AsBaSb (P3m1) by TASK (remark: doubtful) → average Fermi velocity 6.521 10⁵ m/s
IrLi (P-6m2) by AM05 (remark: doubtful) → average Fermi velocity 4.915 10⁵ m/s
MoPtW₂ (P4/mmm) by PBEsol (remark: doubtful) → average Fermi velocity 5.970 10⁵ m/s
PdRuSc₂ (P4/mmm) by PBEsol (remark: doubtful) → average Fermi velocity 4.955 10⁵ m/s